Simulation summary

2×1-reconstructed Si(100) with both atoms of each dimer terminated by one H apiece, reaction Si-H* + Si2Cl6 → Si-Cl* + SiH(SiCl3)Cl2, in-plane cell area 1.18 nm² by r²SCAN+rVV10 → Si–Cl separation at the saddle point for the bond that forms 2.65 Å, Si–H separation at the saddle point for the bond that forms 1.59 Å, Si–H separation at the saddle point for the bond that breaks 1.68 Å, Si–Cl separation at the saddle point for the bond that breaks 2.39 Å, lower bound on the saddle-point imaginary frequency 141 1/cm, ZPE(TS) − ZPE(separated reactants) 0.00 eV
F/α-cristobalite SiO2(101) at a coverage of 4.9 nm⁻², etch step (*O)SiF3 + HCl(g) → *OH + SiClF3(g) (HCl breaking the last Si-O back bond; once the site has reacted with 2 HF), A_cell = 1.63 nm² by r²SCAN+rVV10 → Si-Cl distance at the transition state (a bond that the reaction forms) 2.17 Å, O-H distance at the transition state (a bond that the reaction forms) 1.29 Å, chlorine–hydrogen separation in the transition state for the bond that breaks 2.58 Å, silicon–oxygen separation in the transition state for the bond that breaks 1.77 Å, lower limit on the imaginary-mode frequency νi at the saddle point 402 1/cm
Si0.5Ge0.5(100)-(2×1) surface, each dimer atom capped by one Cl, etch step (*Ge)(*GeCl)(*Si)SiCl + Cl(g) → (*GeCl)(*Si)SiCl2 + *Ge• (Cl• breaking the Si-Ge back bond, from the Si side), 1.22 nm² slab cell by r²SCAN+rVV10 (remark: one random arrangement of the alloy) → interatomic Si-Cl distance in the activated complex (bond made by the reaction) 2.66 Å, interatomic Si-Ge distance in the activated complex (bond cleaved by the reaction) 2.51 Å, lower bound on the imaginary frequency of the first-order saddle point 106 1/cm